First-principles data

| crystal | symmetry | functional | result |
|---|---|---|---|
| BaIn2Te2Se2 | C2 | HSE06 | average bond length from Te to its 2 closest atoms 2.797 angstrom; average bond length from Se to its 2 closest atoms 2.618 angstrom |
| AlPOTe2Se | P1 | r2SCAN | average bond length from Te to its 2 closest atoms 2.541 angstrom |
| monoclinic Ga3AlSeTe2S3 | Cm | r2SCAN | average bond length from Te to its 2 closest atoms 2.560 angstrom; average bond length from S to its 2 closest atoms 2.343 angstrom |
| monoclinic Po3TeSe8 | C2 | r2SCAN+D3(BJ) | average bond length from Te to its 2 closest atoms 2.669 angstrom; average bond length from Po to its 2 closest atoms 2.788 angstrom |